Compound, Symmetry, Theory, Result
KMgHgCl5, C2/c, r2SCAN+rVV10, mean Bader effective charge QB of K 0.88 e; mean Bader effective charge QB of Mg 1.74 e; mean Bader effective charge QB of Hg 0.90 e; mean Bader effective charge QB of Cl -0.70 e
Zr2Pd2In, P4/mbm, r²SCAN, mean Bader effective charge QB of Zr 1.63 e; mean Bader effective charge QB of Pd -1.48 e; mean Bader effective charge QB of In -0.30 e
MgCuZn11, C2/m, r²SCAN, mean Bader effective charge QB of Mg 1.62 e; mean Bader effective charge QB of Cu -0.34 e; mean Bader effective charge QB of Zn -0.12 e
LaNi2Ga3, P6/mmm, r²SCAN, mean Bader effective charge QB of La 1.42 e; mean Bader effective charge QB of Ni -0.45 e; mean Bader effective charge QB of Ga -0.18 e
La8Bi3AsTe4, R-3m, r2SCAN+rVV10, mean Bader effective charge QB of La 1.54 e; mean Bader effective charge QB of Bi -1.62 e; mean Bader effective charge QB of As -1.84 e; mean Bader effective charge QB of Te -1.41 e
Ca3La2Au4, P21/c, r²SCAN, mean Bader effective charge QB of Ca 1.35 e; mean Bader effective charge QB of La 1.44 e; mean Bader effective charge QB of Au -1.73 e
Zr4Ga2CN, P-3m1, r²SCAN, mean Bader effective charge QB of Zr 1.60 e; mean Bader effective charge QB of Ga -1.12 e; mean Bader effective charge QB of C -2.19 e; mean Bader effective charge QB of N -1.98 e
C17H12BrN3O6, P-1, r2SCAN+rVV10, mean Bader effective charge QB of C 0.04 e; mean Bader effective charge QB of H 0.09 e; mean Bader effective charge QB of O -0.47 e; mean Bader effective charge QB of N 0.39 e; mean Bader effective charge QB of Br -0.08 e